At the r²SCAN+rVV10 level, tetragonal AgK4Cl6 [P4/mnc, no. 128] shows a ΔEf of -1.8 eV atom⁻¹.

According to r2SCAN, monoclinic HgCuLi2F6 [P2_1/c, no. 14] has a ΔEf of -2.3 eV atom⁻¹.

At the r²SCAN+rVV10 level, monoclinic AlCsP2Se2S5 [C2, no. 5] shows a ΔEf of -0.7 eV atom⁻¹.

According to r2SCAN, triclinic AgKS2O7 [P-1, no. 2] has a ΔEf of -1.4 eV atom⁻¹.